Calculated properties

DFT-PBEsol predicts that ordered Cs0.75Rb0.25H [Pm-3m, No. 221] has a ρ_calc of 3.408 g/cm³, an average nearest-neighbour interatomic distance of 3.098 Å, an a of 6.196 Å, an average distance d_avg from Cs to the 6 nearest atoms of 3.098 Å and an average distance d_avg from Rb to the 6 nearest atoms of 3.098 Å.